Computed values

With rVV10, we obtain for V4TiSSe9 (P3m1) a V/N of 20.9 A^3/atom. Calculations on Rb2MnCl6 (Fm-3m) (spins up-up-down-down) with PBEsol+U yield a magnetic moment of 0.00 μ_B/atom. Calculations on Pb2MgSn3S6 (C2/m) with PET-MAD-S 1.6 (machine-learned potential) yield a V/N of 25.0 A^3/atom. Calculations on Al2Se3S2 (Cm) with DFT-HSE06 yield a calculated energy band gap of 2.71 eV. Calculations on Ag4SiGeS6 (P1) (+2% uniaxial strain along [100], other dimensions held) with DFT-r2SCAN (remark: doubtful) yield a harmonic average of the effective mass of holes over crystal directions of 1.339 m_0. Calculations on C6Cl2N2S4 (P21/c) (+2.4% biaxial strain in the (001) plane, other dimensions held) with DFT (LDA) (remark: doubtful) yield an electron effective mass of 1.96 m_0. Calculations on Cu2ZnGaTe4 (Ama2) with DFT-PBEsol yield an average DOS within approximately ±0.4 eV of the Fermi level of 0.320 states/eV per atom, an arithmetic mean of the Voigt and Reuss shear moduli of 20.56 GPa, an aggregate Young's modulus Y (VRH) of 55.03 GPa, a highest Γ-point phonon frequency of the simulation cell of 211.0 cm-1, an energy relative to the I-42m ordering of 6.258 meV/atom and a Hill-averaged Poisson ratio of 0.338. Calculations on RhAsS (Pmn21) with DFT-HSE06 yield a calculated lowest direct band-gap energy E_dir of 1.831 eV.